First-principles data

Calculations on the breaking of the Ge-Si bond in a cluster model of SiGe, GeH2(SiH3)-SiH3, on reaction with F⁻ in the aqueous phase (cluster-continuum, 1 added explicit waters, etchant at 1 M, direct pathway without adduct intermediate) with ωB97M-V/C-PCM//B3LYP-D4 (remark: this method missed its lab check; with so few waters the barrier may be far off; ωB97M-V's barriers for Ge and SiGe are far above those from measured etch rates) yield a free energy of activation ΔG_act (25 °C, max. rise from reactants or any prior minimum) of 128.9 kJ mol⁻¹ and a log10(k_Eyring/s⁻¹) per bond at 25 °C with 1 mol/L etchant of -9.8.